Calculated properties

the reaction NH3* + Cl* → NH2* + HCl* on Mo(110) precovered with 5.3 Cl per nm², 1.12 nm² cell
functional: r2SCAN+rVV10//rev-vdW-DF2
remark: the same calculation in rev-vdW-DF2 missed its lab check on clean surfaces' barriers; the clean surface's value is doubtful
difference in gas-referenced transition-state energy between the covered and clean surfaces (covered − clean): 0.59 eV

reaction Ru(C2H5)Cp(CO)2* + O* → Ru(C2H4)Cp(CO)2* + OH* on Ru(0001) precovered with 7.5 O per nm², 1.59 nm² surface supercell
functional: rev-vdW-DF2
remark: this method missed its lab check on clean surfaces' barriers; the clean surface's cell may differ in width
difference in gas-referenced transition-state energy between the covered and clean surfaces (covered − clean): 1.69 eV

*SiH → *H + *Si on Rh(211), Si precoverage 20.6 atoms/nm², 1.07 nm² surface supercell
functional: RPBE//rev-vdW-DF2
remark: the layer has a lower arrangement that the search missed; the barrier may be too high, as the path starts above the reactants' lowest state; counts from the reactant's rearranged layer; the top may be too high, as its layer is in a higher form than the reactant's; a lower path, on which other bonds change too, may exist
difference in gas-referenced transition-state energy between the covered and clean surfaces (covered − clean): 3.26 eV